PBEsol predicts that a PdFeSrGe$_2$(100) slab (I$\bar{4}$m2, tetragonal) (6.4 Å slab) has a work function of 3.78 eV.